| Compound | Symmetry | System | Functional | Result |
|---|---|---|---|---|
| SnGa3Pd(010) surface | P2_1/m, No. 11 | 3.9 Å film | DFT-r2SCAN | mean distance to the nearest neighbour 2.522 Å; distance between the film's outermost nuclei 2.873 Å; shortest distance between two atoms 2.452 Å |
| Ti2C | - | (100) film, about 10 Å thick, with Zr for the outermost Ti | DFT-r2SCAN | magnetic moment 0.12 μB per atom |